Calculations on a vacuum-separated Hf₀.₅Zr₀.₅O₂ (1̄11) slab containing 8 cation layers and constructed from the monoclinic structure (space group P21/c) (Hf and Zr alternating plane by plane, 4 surface O swapped for 2 F apiece on each side of a cell of area 44 Å²) with LDA on r²SCAN+rVV10 geometries (remark: not checked against measurements) yield a magnitude of the vacuum-level step across the film of 0.00 eV. Calculations on an isolated Bi adatom on Cl-covered Si(111) (Cl bound 1:1 to the top-layer Si atoms) with rev-vdW-DF2 (remark: the same calculation in r2SCAN+rVV10 missed its lab check on metal adatoms; the adatom is metastable, as it's lower once it enters or rearranges the surface) yield a ΔE_ads from the free atom (negative = exothermic) of -0.183 eV. With hybrid DFT (HSE06), we obtain for a Si dangling bond (backed by two O and one Si) with added Br near the interface of SiO2 on Si(110) (1.4 Å from interface 1 on the amorphous SiO₂ side) (remark: one site in one model; the site was built around H, so may be tight; a lower structure may be missing; not checked against measurements) a passivation energy E_pass vs. molecular Br₂ (EF = Ev + Eg/2 of Si, exothermic if negative) of -1.96 eV and a passivation energy with HBr, releasing 1/2 H₂ (negative if exothermic, Fermi level at Si midgap) of -1.41 eV. Calculations on the band of the antisymmetric C-H stretch of CH3 bonded to Si (6 modes per cell) at the reacting site after the step O-H* + SiMe3(NMe2) → O-SiMe3* + HNMe2 on β-Si₃N₄(0001) surface terminated with 6.0 OH and 6.0 NH per nm² (in-plane cell area of 1.5 nm²) with r²SCAN+rVV10 (remark: such values missed their lab check in r2SCAN+rVV10; the product may have lower forms) yield an intensity-weighted band center in the harmonic approximation of 3089 cm⁻¹, a Morse-corrected vibrational frequency of 2962 cm⁻¹ and an ω_harm (D in place of H) of 2283 cm⁻¹. With DFT (r2SCAN), we obtain for an O atom (of a hydroxyl; neighbours Zn at 2.04 Å (which has 4 O), Ga at 2.07 Å (5 O), Zn at 2.31 Å (4 O); H at 0.988 Å; 0.99 Å from the defect) at interstitial H (charge -1; as a hydroxyl; nearest metals Zn at 2.4 Å, Ga at 2.6 Å, Zn at 2.6 Å, Ga at 2.7 Å and Zn at 2.8 Å) in amorphous In-Ga-Zn oxide (In:Ga:Zn = 1:1:4) (remark: such values missed their lab check; a learned potential made the glass; the structure isn't a minimum in HSE06; it may ionize in a larger cell; metals trap two of the electrons, and in HSE06 such forms are almost never as stable as charge +1; includes a lasting rearrangement of the glass) a ¹⁷O C_Q of 5.06 MHz and an EFG tensor asymmetry of 0.73. With DFT (r2SCAN), we obtain for an O atom (bonded to 1 In and 3 Ga; 3.07 Å from the defect) at an O vacancy (charge 0; the missing O was bonded to 3 Ga; nearest metals Ga at 1.5 Å, Ga at 1.5 Å, Ga at 2.4 Å, Ga at 3.0 Å and Ga at 3.0 Å) in amorphous ternary oxide containing indium and gallium in a mole ratio of 1 to 2 (remark: not checked against measurements; a learned potential made the glass; with the core hole its sign may differ) an O 1s binding energy shift in the initial-state approximation, relative to the O mean in the pristine film of 0.64 eV and a change in the atom's initial-state O 1s binding energy on introducing the defect of -0.09 eV. With hybrid DFT (HSE06), we obtain for substitutional indium (In_Al) near the interface in an amorphous Al₂O₃-on-In₃GaZn₂O₈ stack, both layers amorphous (0.3 Å deep in the a-Al₂O₃ layer measured from interface 1, bonded to 4 O) (remark: one site in one model; a charge may be bound only by the small cell) a net spin magnetic moment in charge state +1 of 1 μ_B, a nearest-neighbor distance of the In atom, to O, charge state +1 of 1.996 angstrom, a Q(In) from IAO analysis, charge state +1 of 1.30 e and a peak single-atom spin from Hirshfeld population analysis, on O, in the +1 charge state of 0.75 μ_B. With HSE06-D3(BJ)//r²SCAN+rVV10, we obtain for a neutral N atom on Si's site in clean Si(001)-(2×1) under −1.5% biaxial strain (A = 2.29 nm² per surface cell) (remark: r2SCAN+rVV10 missed its lab check; includes a rearrangement of the surface; its electronic state is in doubt) an energy change on moving the atom from the ninth layer to the top layer of -2.22 eV, a ΔE_seg (L9 → L3, trough site between dimer rows), <0 favourable of 0.19 eV, a ΔE(9→3) under a dimer row, negative when favorable of -1.28 eV, an energy change on moving the atom from the ninth to the fourth layer, between dimer rows of 0.13 eV, an E_seg, 9th → 4th layer, under a dimer row (negative if favorable) of -1.26 eV and a layer-9-to-layer-6 segregation energy, negative values favour segregation of 0.15 eV.